First-principles data

cubic HfV2O7 (Pa-3, cubic), Co atom occupying a Hf lattice site, in the growth environment that most promotes this defect
functional: r²SCAN with HSE06 band edges
remark: further charges may be stable
formation energy with Fermi level in mid gap: 2.05 eV

orthorhombic WO3 (Pbcn, orthorhombic), Sb atom occupying a W lattice site, in the growth environment that most promotes this defect
functional: r²SCAN with HSE06 band edges
formation energy with Fermi level in mid gap: 1.59 eV

monoclinic HfO2 (P2_1/c, monoclinic), Si at an interstitial site, in the growth environment that most promotes this defect
functional: r²SCAN with HSE06 band edges
formation energy with Fermi level in mid gap: 1.41 eV

Pb2NbO2(SeO3)2Cl (P21), W on Nb's site, in the growth that favours it most
functional: r²SCAN with HSE06 band edges
remark: further charges may be stable
formation energy with Fermi level in mid gap: -0.05 eV

orthorhombic Y2TiO5, Ti self-interstitial, in the growth environment that most promotes this defect
functional: r²SCAN with HSE06 band edges
remark: further charges may be stable
formation energy with Fermi level in mid gap: -0.97 eV

rutile (TiO2), Nb atom occupying a Ti lattice site, in the growth environment that most promotes this defect
functional: r²SCAN with HSE06 band edges
remark: further charges may be stable
formation energy with Fermi level in mid gap: -1.19 eV

Ba3Nb2O2(PO4)4 (P-1, triclinic), Ba self-interstitial, in the growth environment that most promotes this defect
functional: r²SCAN with HSE06 band edges
remark: further charges may be stable
formation energy with Fermi level in mid gap: 0.15 eV

Ca2Sb2O7 (Imma), Cl on O's site, site 8h at 0 0.09 0.27, in the growth that favours it most
functional: r²SCAN with HSE06 band edges
remark: further charges may be stable
formation energy with Fermi level in mid gap: 0.70 eV

TlAlGeS3 (P21/m), Mn on Ge's site, in the growth that favours it most
functional: r²SCAN with HSE06 band edges
remark: further charges may be stable
formation energy with Fermi level in mid gap: 0.62 eV

1T-HfS2 (P-3m1, trigonal), vanadium atom occupying a Hf lattice site, in the growth environment that most promotes this defect
functional: r²SCAN+rVV10 with HSE06 band edges
formation energy with Fermi level in mid gap: 0.49 eV

SrTiN2 (P4/nmm, tetragonal), Eu atom occupying a Sr lattice site, in the growth environment that most promotes this defect
functional: r²SCAN with HSE06 band edges
formation energy with Fermi level in mid gap: -0.10 eV

KScO2 (R-3m, rhombohedral), Sc self-interstitial, in the growth environment that most promotes this defect
functional: r²SCAN with HSE06 band edges
remark: further charges may be stable
formation energy with Fermi level in mid gap: 3.32 eV

MgZn2O3 (Imm2, orthorhombic), H at an interstitial site, in the growth environment that most promotes this defect
functional: r²SCAN with HSE06 band edges
formation energy with Fermi level in mid gap: 0.64 eV

Ba2ZrTiO6 (Fm-3m, cubic), Ti-on-Zr antisite defect, in the growth environment that most promotes this defect
functional: r²SCAN with HSE06 band edges
remark: further charges may be stable
formation energy with Fermi level in mid gap: 0.24 eV

Zn3InGaO6 (R3m, rhombohedral), Mg atom occupying an In lattice site, in the growth environment that most promotes this defect
functional: r²SCAN with HSE06 band edges
remark: further charges may be stable
formation energy with Fermi level in mid gap: 1.28 eV

tetragonal YNbO4 (I4_1/a, tetragonal), F atom occupying an O lattice site, in the growth environment that most promotes this defect
functional: r²SCAN with HSE06 band edges
formation energy with Fermi level in mid gap: -0.40 eV

Hf3O3N2 (Cm), O on N's site, site 2a at 0.82 0 0.06, in the growth that favours it most
functional: r²SCAN with HSE06 band edges
formation energy with Fermi level in mid gap: -0.60 eV

LiNbO3-type ZnGeO3, Al atom occupying a Zn lattice site, in the growth environment that most promotes this defect
functional: r²SCAN with HSE06 band edges
remark: further charges may be stable
formation energy with Fermi level in mid gap: -0.87 eV

Sc6TeO12 (R-3, rhombohedral), Te-on-Sc antisite defect, in the growth environment that most promotes this defect
functional: r²SCAN with HSE06 band edges
remark: further charges may be stable
formation energy with Fermi level in mid gap: 0.89 eV

NaCuTiS3 (Pnma, orthorhombic), Mn atom occupying a Cu lattice site, in the growth environment that most promotes this defect
functional: r²SCAN with HSE06 band edges
remark: further charges may be stable
formation energy with Fermi level in mid gap: 0.45 eV

Rb2WO4 (C2/m, monoclinic), Co atom occupying a W lattice site, in the growth environment that most promotes this defect
functional: r²SCAN with HSE06 band edges
formation energy with Fermi level in mid gap: 1.69 eV

Y4Si2O7S3 (I41/amd), N on O's site, site 8e at 0 0.25 0.15, in the growth that favours it most
functional: r²SCAN with HSE06 band edges
formation energy with Fermi level in mid gap: 0.55 eV

double perovskite Sr2InTaO6, Pr atom occupying a Sr lattice site, in the growth environment that most promotes this defect
functional: r²SCAN with HSE06 band edges
formation energy with Fermi level in mid gap: -0.45 eV

Ag2VO2(AsO4) (P-1), interstitial As, in the growth that favours it most
functional: r²SCAN with HSE06 band edges
remark: further charges may be stable
formation energy with Fermi level in mid gap: 1.77 eV

polar orthorhombic ZrO2, K atom occupying a Zr lattice site, in the growth environment that most promotes this defect
functional: r²SCAN with HSE06 band edges
formation energy with Fermi level in mid gap: 1.60 eV

anosovite-type Ta3N5, Nb atom occupying a Ta lattice site, Wyckoff position 8f (0, 0.13, 0.56), chemical potentials set by the host's decomposition products
functional: r²SCAN with HSE06 band edges
formation energy with Fermi level in mid gap: 0.53 eV

monoclinic ZnWO4, Al atom occupying a Zn lattice site, in the growth environment that most promotes this defect
functional: r²SCAN with HSE06 band edges
remark: further charges may be stable
formation energy with Fermi level in mid gap: -0.68 eV

SrZnAsF (P4/nmm), O on F's site, in the growth that favours it most
functional: r²SCAN with HSE06 band edges
formation energy with Fermi level in mid gap: -0.13 eV

Mg4ZrN4 (P-1, triclinic), O atom occupying a N lattice site, most favourable growth environment for this defect, position 2i, (x, y, z) = (0.35, 0.34, 0.49)
functional: r²SCAN with HSE06 band edges
remark: further charges may be stable
formation energy with Fermi level in mid gap: -0.57 eV

TiSn3O8 (Immm, orthorhombic), Ti self-interstitial, in the growth environment that most promotes this defect
functional: r²SCAN with HSE06 band edges
remark: further charges may be stable
formation energy with Fermi level in mid gap: 0.13 eV

monoclinic AlNbO4, Cl atom occupying an O lattice site, most favourable growth environment for this defect, position 4i, (x, y, z) = (0.14, 0, 0.03)
functional: r²SCAN with HSE06 band edges
formation energy with Fermi level in mid gap: 0.54 eV

delafossite AgAlO2 (R-3m, rhombohedral), Si atom occupying an Al lattice site, Δμ from equilibrium with the host's decomposition products
functional: r²SCAN with HSE06 band edges
remark: further charges may be stable
formation energy with Fermi level in mid gap: 1.12 eV